rhombohedral hafnium tantalum nitride Hf9Ta7N24 (R-3) / DFT (r2SCAN) / bulk modulus: 257 GPa
tetragonal titanium tungsten nitride Ti2W2N3 (I4/mmm) / DFT (r2SCAN) / bulk modulus: 327 GPa
orthorhombic K4IrCuSn9 intermetallic (Fmm2) / r2SCAN+rVV10 / bulk modulus: 16 GPa
rhombohedral LiTa3Os4 intermetallic (R-3m) / DFT (r2SCAN) / bulk modulus: 269 GPa
tetragonal magnesium beryllium sulfide MgBeS2 (I-42d) / r2SCAN+rVV10 / bulk modulus: 77 GPa
orthorhombic zinc cobalt oxide Zn3CoO4 (Pmn21) / r2SCAN+U / bulk modulus: 149 GPa
GeAs (C2/m) / DFT (r2SCAN) / bulk modulus: 25 GPa
triclinic Hf2B2O7 (P-1) / DFT (r2SCAN) / bulk modulus: 245 GPa